Calculated properties

compound & system & method & remark & result \\
\hline
Ge–H bond-breaking reaction of GeH(SiH3)F–H, a cluster model for SiGe, with OH⁻(aq) & 1 M etchant, 3 more waters treated explicitly, associative channel & r2SCAN-D4/SMD//B3LYP-D4 & this method missed its lab check; in ωB97M-V/SMD it lies below a neighboring minimum, so is no barrier from that side & Gibbs energy of the third transition state relative to the separated reactants (H transfer, 25 °C) 72.6 kJ/mol \\
isolated neutral He–Rh atom pair & lowest-energy state found, with respect to the isolated atoms & scalar-relativistic ωB97M-V & not checked against measurements & interaction energy (0.07 Å apart) 10564.8 eV; interaction energy (0.1 Å apart) 6144.0 eV; interaction energy (0.125 Å apart) 4239.2 eV; interaction energy (0.15 Å apart) 3070.2 eV; interaction energy (0.2 Å apart) 1799.7 eV; interaction energy (0.25 Å apart) 1169.4 eV \\